crystal & space group & system & theory & remark & result \\
\hline
tin(IV) sulfite & P2_1/c, no. 14 & Er dopant on a Sn site & r²SCAN with HSE06 band edges & further charges may be stable & number of unpaired non-4f electrons (q = 0) 1; number of unpaired non-4f electrons (q = -1) 0.00 \\
AsMg2N3 & Cmc2_1, no. 36 & Tb dopant on a Mg site & r²SCAN with HSE06 band edges & - & number of unpaired non-4f electrons (q = +1) 0.00; number of unpaired non-4f electrons (q = 0) 1 \\
strontium aluminate & P6_3, no. 173 & Pm dopant on a Sr site, Wyckoff position 2b at (1/3, 2/3, 0.48) & r²SCAN with HSE06 band edges & further charges may be stable & number of unpaired non-4f electrons (q = +1) 0.00; number of unpaired non-4f electrons (q = 0) 1 \\
Dy2OS2 & Pnma, no. 62 & Mg dopant on a Dy site, 4c position, (x, y, z) = (0.16, 0.25, 0.76) & r²SCAN with HSE06 band edges & further charges may be stable & number of unpaired non-4f electrons (q = 0) 1; number of unpaired non-4f electrons (q = -1) 0.00 \\
CaFNSr & R3m, no. 160 & Nd dopant on a Ca site & r²SCAN with HSE06 band edges & - & number of unpaired non-4f electrons (q = +1) 0.00; number of unpaired non-4f electrons (q = 0) 1 \\
Sr3W2O9 & C2/c & Tb on Sr's site, site 4e at 0 0.24 0.25 & r²SCAN with HSE06 band edges & further charges may be stable & number of unpaired non-4f electrons (q = +1) 0.00; number of unpaired non-4f electrons (q = 0) 1 \\
BaPr2Sc2O7 & P42/mnm & Zr on Pr's site & r²SCAN with HSE06 band edges & - & number of unpaired non-4f electrons (q = +1) 0.00; number of unpaired non-4f electrons (q = 0) 1; number of unpaired non-4f electrons (q = -1) 0.00 \\
ordered Ga0.5Al1.5O3 & P-1, no. 2 & Nd dopant on a Ga site & r²SCAN with HSE06 band edges & - & number of unpaired non-4f electrons (q = +1) 1; number of unpaired non-4f electrons (q = 0) 0.00 \\